## Mg6Zn2Ga (Immm, #71)
r²SCAN results
interband ε2 (0.5 eV): 135
interband ε2 (0.75 eV): 111
interband ε2 (1 eV): 68
interband ε2 (1.25 eV): 53
interband ε2 (1.5 eV): 40
interband ε2 (2 eV): 19